optB88-vdW//rev-vdW-DF2 predicts that CH2CH2I adsorbed on Ru(0001) precovered with 2.9 CH2CHCH2 per nm² (1.02 nm² cell) (remark: the same calculation in rev-vdW-DF2 missed its lab check on clean surfaces; an adsorbed state may be short-lived) has an E$_{f}$ [CH$_{4}$(g)/HI(g)/H$_{2}$(g) reference] of 1.14 eV.